Simulation summary

Ir [Fm-3m, no. 225], free-standing 1.16 nm thick (100) film, 6 atomic layers, with 6.7 O atoms/nm² adsorbed in an ordered layer on the top face, 300 K, current along [001] by PBEsol on rescaled r2SCAN geometries (remark: not checked against measurements) => ballistic conductance per width (Fermi level shifted by -0.2 eV) 20.0 G₀/nm, ballistic conductance per width (Fermi level shifted by -0.1 eV) 19.7 G₀/nm, ballistic conductance per width (Fermi level shifted by +0.1 eV) 20.8 G₀/nm, ballistic conductance per width (Fermi level shifted by +0.2 eV) 20.6 G₀/nm
AlRu [Pm-3m, no. 221], free-standing 0.84 nm thick (110) film, 4 atomic layers, 300 K, current along [001] by r2SCAN (remark: not checked against measurements; magnetic here, unlike the bulk, perhaps spuriously; functionals differ widely on its moments) => ballistic conductance per width (Fermi level shifted by -0.2 eV) 11.7 G₀/nm, ballistic conductance per width (Fermi level shifted by -0.1 eV) 12.3 G₀/nm, ballistic conductance per width (Fermi level shifted by +0.1 eV) 10.8 G₀/nm, ballistic conductance per width (Fermi level shifted by +0.2 eV) 10.5 G₀/nm
Cu [Fm-3m], free-standing 3.92 nm thick (111) film, 19 atomic layers, 300 K, current along [10-1] by RPBE on rescaled r2SCAN geometries (remark: not checked against measurements) => ballistic conductance per width 57.5 G₀/nm, ballistic conductance per cross-sectional area 1.11 ×10¹⁵ S/m², ratio to the bulk's ballistic conductance per area 0.989, ratio to the bulk's conductivity (at the same constant relaxation time) 0.936
Rh [Fm-3m], free-standing 1.1 nm thick (111) film, 5 atomic layers, with 8 H atoms/nm² adsorbed in an ordered layer on the top face, 300 K, current along [1-21] by r2SCAN (remark: not checked against measurements; magnetic here, unlike the bulk, perhaps spuriously; functionals differ widely on its moments) => ballistic conductance per width 23.7 G₀/nm, ballistic conductance per cross-sectional area 1.67 ×10¹⁵ S/m², ratio to the bulk's ballistic conductance per area 0.724, ratio to the bulk's conductivity (at the same constant relaxation time) 0.570, share of the ballistic conductance in the majority spin channel 50 %, ratio to the clean film's ballistic conductance (along the same crystal direction) 0.963